| Compound | Symmetry | Method | Remark | Mixing energy relative to MgGeP2 and MgGeAs2 in the I-42d structure [meV/atom] |
|---|---|---|---|---|
| Mg2Ge2AsP3 | No. 5 | HSE | doubtful: it includes the strain energy of another functional's geometry | 2.575 |